| Compound | Symmetry | Method | Result |
|---|---|---|---|
| LiSrP | P$\bar{6}$m2 | DFT (r2SCAN) | mean Bader atomic volume of lithium 3.7 Å3; mean Bader atomic volume of strontium 21.0 Å3; mean Bader atomic volume of phosphorus 42.8 Å3 |
| Gd$_{2}$Pt | Pnma | DFT (r2SCAN) | mean Bader atomic volume of gadolinium 20.4 Å3; mean Bader atomic volume of platinum 36.3 Å3 |